Calculated properties

Ge2Sb2SeSTe3 in Cm; PBEsol; V/N: 27.9 A^3/atom
BiSbSe<sub>3</sub> in No. 160, sheet, 1 layer; r2SCAN (remark: doubtful); E<sub>vac</sub> − E<sub>CBM</sub>: 4.83 eV